{"compound": "orthorhombic B10Ba2Pt", "space_group": "Pbam", "system": "temperature: 300, bands: hse06, doping: 20", "method": "Boltzmann transport at a constant relaxation time (r2SCAN's bands fitted to HSE06's, with spin-orbit coupling)", "Seebeck coefficient at 300 K and a hole concentration of 10²⁰ cm⁻³ in the constant relaxation time approximation [uV/K]": 151, "hole conductivity effective mass m*c (p = 10²⁰ cm⁻³, T = 300 K) [mₑ]": 0.38, "p-type Nv*K* at 300 K and a carrier density of 10²⁰ cm⁻³": 6.6, "p-type power factor maximised over carrier concentration at 300 K for a 10 fs scattering time [μW/(cm K²)]": 17.8, "maximum p-type power factor along the best axis at 300 K (τ = 10 fs) [μW/(cm K²)]": 32.4, "p-type power factor anisotropy at 300 K (best-axis peak over worst-axis value at the same doping)": 3.1}